Sr3AsClBr2 (space group P4/mmm), +0.5% biaxial strain in the (001) plane
functional: HSE06
calculated band gap: 2.34 eV